1T-HfS2 [P-3m1] / r2SCAN+rVV10 / Pugh's ductility index (B/G): 1.42 / longitudinal sound velocity v_L: 3.54 km s⁻¹ / speed of sound (transverse waves): 2.13 km s⁻¹ / average sound velocity: 2.36 km s⁻¹ / Debye characteristic temperature: 249 K / κ_L,min: 0.55 W/(m·K)
TiNb3 [Fm-3m] / r²SCAN / absorption cross section per particle volume (C_abs/V) for a small sphere immersed in water, 400 to 700 nm: 14 μm²/μm³ / absorption cross section per particle volume (C_abs/V) for a small sphere immersed in water, 700 to 1350 nm: 4.5 μm²/μm³
K5AuO2I2 [Pbam] / r2SCAN+rVV10 / electron density-of-states effective mass: 1.1 mₑ / effective density of states at the conduction band edge at 300 K: 2.7e+19 cm^-3 / splitting between the lowest and second-lowest conduction bands: 0.15 eV / hole effective mass m_h*: 7.2 mₑ / DOS effective mass m*_DOS (holes): 15 mₑ / valence-band effective DOS at 300 K: 1.4e+21 cm^-3
CaSnGe [Cmcm] / r²SCAN / 5s orbital population per Sn atom (occupied states): 1.6 / Sn 5s-band center vs. E_F (occupied states): -6.95 eV / 5p orbital population per Sn atom (occupied states): 2.7 / Sn 5p-band center vs. E_F (occupied states): -2.75 eV / 4s orbital population per Ge atom (occupied states): 1.6 / Ge 4s-band center vs. E_F (occupied states): -8.45 eV
Ba2Ag7Zn2 [C2/m] / r²SCAN / Ba 5d contribution to N(E_F) in states per eV per Ba atom: 0.95 / Ag 4d contribution to N(E_F) in states per eV per Ag atom: 0.047 / Zn 3d contribution to N(E_F) in states per eV per Zn atom: 0.007
TiTa3O6 [R-3] / r2SCAN+U / hole effective mass m_h* in the (001) plane: 2.0 mₑ / effective mass of holes in the c direction: 28 mₑ
Cs2Cu2AuI6 [C2/m] / r2SCAN+rVV10 / 5p orbital population per I atom (occupied states): 5.4 / occupied I 5p band centre relative to the VBM: -2.60 eV
K3CeBi3S8 [R-3m] / r2SCAN+rVV10 / mean Bader charge on potassium atoms: 0.82 e / mean Bader charge on cerium atoms: 1.95 e / mean Bader charge on bismuth atoms: 1.40 e / mean Bader charge on sulfur atoms: -1.07 e